Computed values

rev-vdW-DF2 predicts that an adlayer of atomic N on Mo/Si-terminated tetragonal MoSi2(110) (1.25 nm² cell) (remark: not checked against measurements) has an adsorbate formation energy averaged over the layer, 0.8 nm⁻², with the chemical potential set by N₂(g) of -1.36 eV and an adsorbate formation energy averaged over the layer, 2.4 nm⁻², with the chemical potential set by N₂(g) of -1.26 eV.
optB88-vdW//rev-vdW-DF2 predicts that adsorbed CH₃C on the (0001) surface of cobalt (surface cell area 0.85 nm²) (remark: not checked against measurements) has an adsorbate formation energy averaged over the layer, 1.2 nm⁻², with chemical potentials set by CH₄(g) and H₂(g) of 1.34 eV, an adsorbate formation energy averaged over the layer, 3.5 nm⁻², with chemical potentials set by CH₄(g) and H₂(g) of 1.32 eV, an adsorbate formation energy averaged over the layer, 4.7 nm⁻², with chemical potentials set by CH₄(g) and H₂(g) of 1.32 eV, an adsorbate formation energy averaged over the layer, 5.9 nm⁻², with chemical potentials set by CH₄(g) and H₂(g) of 1.33 eV, an adsorbate formation energy averaged over the layer, 7.1 nm⁻², with chemical potentials set by CH₄(g) and H₂(g) of 1.33 eV and an adsorbate formation energy averaged over the layer, 8.2 nm⁻², with chemical potentials set by CH₄(g) and H₂(g) of 1.39 eV.